When the etch step (*O)3Si(OCH3) + HF(g) → (*O)2SiF(OCH3) + *OH (HF breaking the Si-O back bond) on α-cristobalite SiO2(101) surface with 4.9 OCH3 groups per nm² (1.63 nm² surface cell) is calculated with r2SCAN+rVV10 (remark: the product has a lower form; charges from the smooth valence density), the net Bader charge on the atoms originating from the gas, with the products adsorbed is -0.18 e.